crystal, space group, case, method, volume [Å³ per atom]
Ti2NbVO8, Cmm2, at 3 GPa, MACE-MPA-0 (machine-learned potential), 11.0
Zr3TiSi4, Pm, -, r2SCAN, 17.0